La₂O₇Sn₂ pyrochlore, hydrogen interstitial (Hᵢ)
functional: the study of a defect in DD-RSH-CAM (with r2SCAN+rVV10's lattice and size correction)
interstitial hydrogen's donor level below the conduction-band bottom, by DD-RSH-CAM: 0.97 eV
defect's acceptor level by DD-RSH-CAM, above the valence-band top: 4.72 eV
defect's deepest level by DD-RSH-CAM, from the nearer band edge: 0.97 eV
formation energy of interstitial H⁺ at the valence-band top, from H2 gas, by DD-RSH-CAM: -2.76 eV

AlAsO₄ in No. 13, hydrogen interstitial (Hᵢ)
functional: the study of a defect in DD-RSH-CAM (with r2SCAN+rVV10's lattice and size correction)
interstitial hydrogen's donor level below the conduction-band bottom, by DD-RSH-CAM: 1.29 eV
defect's acceptor level by DD-RSH-CAM, above the valence-band top: 5.29 eV
defect's deepest level by DD-RSH-CAM, from the nearer band edge: 1.29 eV
formation energy of interstitial H⁺ at the valence-band top, from H2 gas, by DD-RSH-CAM: -3.31 eV

InMgO₅P in No. 62, hydrogen interstitial (Hᵢ)
functional: the study of a defect in DD-RSH-CAM (with r2SCAN+rVV10's lattice and size correction)
interstitial hydrogen's donor level below the conduction-band bottom, by DD-RSH-CAM: 1.10 eV
defect's acceptor level by DD-RSH-CAM, above the valence-band top: 6.50 eV
defect's deepest level by DD-RSH-CAM, from the nearer band edge: 1.10 eV
formation energy of interstitial H⁺ at the valence-band top, from H2 gas, by DD-RSH-CAM: -4.14 eV

F₃K₃NbO₃Tl in No. 107, hydrogen interstitial (Hᵢ)
functional: the study of a defect in DD-RSH-CAM (on r2SCAN+rVV10's structures)
interstitial hydrogen's donor level below the conduction-band bottom, by DD-RSH-CAM: 0.07 eV
defect's acceptor level by DD-RSH-CAM, above the valence-band top: 4.37 eV
defect's deepest level by DD-RSH-CAM, from the nearer band edge: 0.07 eV